{"formula": "Ca2NiMnO6", "sg": "#149", "xc": "r2SCAN+U", "mean atomic volume [Å³/atom]": 12.4}
{"formula": "ZrTaSi", "sg": "#139", "xc": "r2SCAN", "elastic modulus c11 [GPa]": 212, "elastic modulus c12 [GPa]": 179, "elastic modulus c13 [GPa]": 84.0, "elastic modulus c33 [GPa]": 337, "elastic modulus c44 [GPa]": 91.8, "elastic modulus c66 [GPa]": 159}
{"formula": "SrRh2SiAs", "sg": "I4mm", "xc": "r2SCAN", "mean atoms-in-molecules (AIM) charge on Sr [e]": 1.40, "mean atoms-in-molecules (AIM) charge on Rh [e]": -0.69, "mean atoms-in-molecules (AIM) charge on Si [e]": 0.50, "mean atoms-in-molecules (AIM) charge on As [e]": -0.52}
{"formula": "LaMgGa", "sg": "#189", "xc": "r2SCAN", "elastic modulus c11 [GPa]": 90.2, "elastic modulus c12 [GPa]": 27.4, "elastic modulus c13 [GPa]": 36.5, "elastic modulus c33 [GPa]": 96.9, "elastic modulus c44 [GPa]": 51.0}
{"formula": "Sc2Pt2In3Ga", "sg": "#8", "xc": "r2SCAN", "ε2^inter(3 eV)": 15, "ε2^inter(5 eV)": 9.1}
{"formula": "Ba7Ti2Ta4O21", "sg": "R-3m", "xc": "r2SCAN", "Ba 5p orbital occupancy per atom": 5.9, "normalized first moment of the occupied Ba 5p projected density of states about the VBM [eV]": -10.20, "Ti 3d orbital occupancy per atom": 2.0, "normalized first moment of the occupied Ti 3d projected density of states about the VBM [eV]": -2.85, "Ta 5d orbital occupancy per atom": 2.5, "normalized first moment of the occupied Ta 5d projected density of states about the VBM [eV]": -3.20}
{"formula": "KPdRhF6", "sg": "#74", "xc": "r2SCAN", "formation energy relative to the convex hull [meV/atom]": 29, "cohesive energy [eV/atom]": 3.70, "density ρ [g/cm³]": 4.17}
{"formula": "C13H19NO3", "sg": "#2", "xc": "r2SCAN+rVV10", "me* (9° from [100]) [m₀]": 1.8, "me* at 11° from the (010) plane normal [m₀]": 5.5}
{"formula": "LaYAlGe", "sg": "#38", "xc": "r2SCAN", "first-neighbor distance r(Al–Ge) [Å]": 2.60, "first-neighbor distance r(Y–Ge) [Å]": 3.12, "first-neighbor distance r(La–Al) [Å]": 3.17}
{"formula": "Sn4Se3S2", "sg": "C2/m", "xc": "r2SCAN+rVV10", "D(EF) [per eV per atom]": 0.34}
{"formula": "La2NiGa12", "sg": "#125", "xc": "r2SCAN", "ε2^inter(0.5 eV)": 78, "ε2^inter(0.75 eV)": 54, "ε2^inter(1 eV)": 43, "ε2^inter(1.25 eV)": 39, "ε2^inter(1.5 eV)": 30, "ε2^inter(2 eV)": 27}
{"formula": "RbCaBiBr6", "sg": "#149", "xc": "r2SCAN+rVV10 shifted to the HSE06 gap", "refractive index extrapolated to infinite wavelength": 1.90, "high-frequency relative permittivity": 3.59, "refractive index at 589 nm": 1.97, "optical birefringence (λ → ∞)": 0.016, "Δn(589 nm)": 0.020, "Abbe value": 17}